First-principles data

HSE06 run on Mg2CdTe3 [I4/mmm] finished: formation enthalpy = -0.77 eV atom⁻¹
HSE06 run on CeIn2 [Cmmm] finished: cell volume per atom = 27.3 A^3/atom
rev-vdW-DF2 run on HfH2Te2 [C2/m] finished: formation enthalpy = -0.46 eV atom⁻¹
r2SCAN0 run on As3Cl14Br [I4/m] finished: calculated E_g (direct) = 2.593 eV
TPSS run on CaNiO2 [P4/mmm] finished: cell volume per atom = 11.4 A^3/atom
BEEF-vdW run on CCl3F3Pb [C2/m] (remark: doubtful) finished: direction-averaged hole mass m_h (harmonic mean) = 4.075 m_e
r2SCAN run on C4H10Cl2N6O4Zn [P21/c], 4 GPa (remark: doubtful: two programs disagree under PBEsol) finished: ΔV/V_0 = -13.29 %
HSE03 run on WN [P63mc] finished: near-Fermi-level density of states (DOS, window half-width ≈ 0.2 eV) = 0.587 states/eV per atom, average Fermi velocity = 4.882 10⁵ m/s
SevenNet-0 (machine-learned potential) run on YGaF6 [Fm-3m] (remark: without LO-TO splitting) finished: highest optical phonon frequency at Γ = 610 1/cm
rVV10 run on CdSnSSe [Pmm2], 4 GPa finished: cell volume per atom = 23.2 A^3/atom
MS-PBEl run on Hf4AlC3 [P63/mmc], biaxially strained by +1% in the (11-20) plane, cell otherwise fixed finished: near-Fermi-level density of states (DOS, window half-width ≈ 0.4 eV) = 0.217 states/eV per atom
PET-OMat-S (machine-learned potential) run on Mn2Rh3Ge [P63/mmc] (remark: not the ground state) finished: G_VRH = 53.58 GPa, Young's modulus E in the Hill approximation = 144.0 GPa, C11 = 243.6 GPa, C12 = 101.6 GPa, C13 = 100.8 GPa, C33 = 292.5 GPa